Computed values

Compound & Case & Method & Maximum relaxation distance of any host atom [angstrom] & Deformation energy E_def of the host lattice [eV] \\
\hline
Co/Si-terminated CoSi(100) with B at the transition state for inward diffusion & B coverage 1.3 atoms/nm², between the most stable surface site and the most stable subsurface site up to 2.15 Å deep & rev-vdW-DF2 & 0.96 & 1.91 \\